Simulation summary

With r²SCAN, we obtain for the (F$_{C}$–Vac$_{Si}$) defect complex in 4H-carborundum (4H, q = -3, Si site (4 × C at 1.88–1.89 Å) + C site (4 × Si at 1.88–1.90 Å)) a Bader charge of Si (one atom 2.9 Å from the defect's centre) of 2.74 e, a Bader charge of C (mean over 2 atoms 3.1 Å from the defect's centre) of -2.76 e, a Bader charge of Si (mean over 2 atoms 3.1 Å from the defect's centre) of 2.73 e, a Bader charge of Si (one atom 3.5 Å from the defect's centre) of 2.74 e, a Bader charge of Si (mean over 2 atoms 3.6 Å from the defect's centre) of 2.75 e and a Bader charge of Si (one atom 3.8 Å from the defect's centre) of 2.74 e.

With r²SCAN on r²SCAN+rVV10 geometries, we obtain for a surface Si atom (bonded to 3 Si, and to O of the adsorbate; 1.1 Å below the adsorbate-free surface's top heavy atom) beside reacted MoO2Cl2 (split into ClMoO2 (on Si) and Cl (on Si)) on (2×2) adatom and rest-atom reconstruction of bare Si(111) (at a coverage of 0.65/nm²) (remark: the real surface's full reconstruction is left out; other products may be lower) a Bader charge of Si (ground state) of 0.82 e.